## a shorted capacitor of tetragonal (P4mm) KNbO3 (001) between V(001) electrodes, 17 cation planes thick, ending in KO, bcc V strained to fit the film, started as one domain, polarity named as it started
PBEsol on r2SCAN+rVV10 geometries results
remark: the same calculation in HSE06 missed its lab check; the electrode is strained by up to 5.8%; the film split into two opposed domains, so its polarization and field are only means; sensitive to the k-mesh; carriers spilled into the film in r2SCAN+rVV10, so barriers and fields reflect a pinned band edge, not the interface; rough, as the potential in the film isn't linear
φBn at the interface where P points from the electrode into the film: -0.48 eV
EC − EF at the interface that the polarisation points towards: -0.49 eV
hole barrier height for polarization directed away from the interface: 2.00 eV
Φp (P pointing toward the interface): 2.01 eV

## gaseous Zr(NH2)2, name: diamidozirconium
binary-encounter-Bethe (BEB) theory on G0W0 levels//ωB97X-D3(BJ) results
remark: not checked against measurements; a ground state's spin is unsure; spin-contaminated
total electron-impact ionization cross section Q_ion(8 eV): 1.15 Å²
total electron-impact ionization cross section Q_ion(10 eV): 2.20 Å²
total electron-impact ionization cross section Q_ion(12 eV): 3.46 Å²
total electron-impact ionization cross section Q_ion(15 eV): 5.22 Å²
total electron-impact ionization cross section Q_ion(20 eV): 7.70 Å²
total electron-impact ionization cross section Q_ion(30 eV): 10.5 Å²

## c-In2O3, defect pair of Mo substituting for In and N substituting for O (Mo_In–N_O), charge +1, spin 1/2, on the In site with 6 O at a mean 2.19 Å, about C1 symmetry, nucleus: Mo with 1 N at 1.76 Å and 5 O at 1.99 to 2.21 Å, part of the defect and with the most spin
DD-PBE0 on HSE06 geometries results
remark: transition-metal guests' couplings missed their lab check; the orbital term is left out, and may be large
A_iso(⁹⁵Mo): 104 MHz
anisotropic ⁹⁵Mo hyperfine constant b (A∥ = a + 2b): 32.3 MHz

## gas-phase dissociative ionization e⁻ + TeH(OtBu) → TeH + OtBu⁺ (rearranged) + 2 e⁻
CCSD(T)//ωB97X-D3(BJ) results
remark: not checked against measurements
0 K thermochemical threshold energy: 8.09 eV

## t-Hf0.5Zr0.5O2:Ho (P42/nmc) with 12.5% Ho on the cation sublattice and 3.12% charge-compensating V_O on the O sublattice, cell and ions relaxed to zero stress, single Hf14Zr14Ho4O62 SQS cell
HSE06 results
remark: not checked against measurements; the tetragonal cell is distorted, and is tetragonal only on average; 4f levels left out
calculated electronic band gap (counting any defect levels): 5.65 eV

## added fluorine atom in amorphous Ir45Ta55, single-cell value, strongest binding site, Ta neighbor distances 2.12/2.13/2.15/2.67 Å, w/o ZPE
RPBE on rescaled r2SCAN geometries results
remark: not checked against measurements; a learned potential made the glass
solution energy E_sol at the lowest-energy site (per atom, referenced to F2 gas): -2.32 eV

## rutile (TiO2), O monovacancy (V_O), charge 0, spin 1, about C1 symmetry, nucleus: O with 3 Ti at 1.75 to 2.03 Å, 7.2 Å from the atom with the most spin
HSE06 results
isotropic ¹⁷O hyperfine constant A_iso: 3.09 MHz
¹⁷O anisotropic hfi parameter (A∥ − a)/2: -1.21 MHz
eQV_zz/h at the ¹⁷O nucleus: 1.42 MHz
nuclear quadrupole coupling asymmetry η: 0.56
net spin within the atom's Voronoi cell: 0.013 electrons
Ns↑ − Ns↓ in the atom's PAW sphere: -0.001 electrons

## ZnO (P63mc) with Ca on 1.39% of the Zn sites (5.9×10²⁰ cm⁻³), periodic array of neutral dopants, at the undoped r2SCAN lattice, no spin-orbit coupling
r²SCAN results
remark: the same calculation in HSE06 missed its lab check
calculated dopant-induced band-gap change ΔEg between host-derived band edges: 0.044 eV

## gaseous PtCl(CO)2, name: dicarbonylchloroplatinum
binary-encounter-Bethe (BEB) theory on G0W0 levels//ωB97X-D3(BJ) results
remark: not checked against measurements
total electron-impact ionization cross section Q_ion(70 eV): 15.5 Å²
total electron-impact ionization cross section Q_ion(100 eV): 15.4 Å²
total electron-impact ionization cross section Q_ion(200 eV): 12.6 Å²
total electron-impact ionization cross section Q_ion(500 eV): 7.63 Å²
total electron-impact ionization cross section Q_ion(1000 eV): 4.68 Å²

## α-cristobalite SiO2(101) with 4.9 single silanols per nm², surface O atom (bonded to H and Si, and to Co of the adsorbate; donating an H bond to O; 0.1 Å below the adsorbate-free surface's top heavy atom) beside the adsorbed product of the step O-Co(C5H5)* + H2S → O-Co(SH)* + CpH (earlier: CoCp2 binds at O-H and loses Cp as CpH), coverage 0.61 per nm²
r2SCAN+rVV10 results
remark: the product may have lower forms
r(O-H): 0.97 Å
r(O-Si): 1.66 Å
O(surface)-Co(adsorbate) bond distance: 2.08 Å
donated H-bond length (H···O): 2.20 Å

## 4H-SiC, defect pair of As substituting for Si and F substituting for C (As_Si–F_C), 4H polytype, charge +1, spin 1/2, on the hexagonal site of Si and the quasi-cubic site of C, about C1 symmetry, nucleus: As with 3 C at 1.96 to 2.00 Å, part of the defect, 3.16 Å from the atom with the most spin
DD-PBE0 on HSE06 geometries results
remark: the isotropic part lacks core polarization
A_iso(⁷⁵As): 815 MHz
⁷⁵As anisotropic hyperfine constant b (A∥ = a + 2b): 21.7 MHz

## (Pb, H) co-doped anatase TiO2 (1 Pb_Ti + 2 H_i in 16 f.u.), most favorable arrangement found, C2 symmetry, no external stress
HSE06 on r2SCAN+rVV10 geometries results
remark: not checked against measurements
calculated electronic band gap: 2.67 eV